DFT results

1. La2Zn3Ag5 intermetallic in C2: GGA-PBEsol (remark: doubtful: the cell and its end members may not have kept one structure) mixing energy relative to LaZn4 and LaAg4 in the Cmcm structure -8.144 meV/atom
2. La2ZnAg7 intermetallic in Amm2: SOGGA (remark: doubtful: the cell and its end members may not have kept one structure) mixing energy relative to LaZn4 and LaAg4 in the Cmcm structure -3.565 meV/atom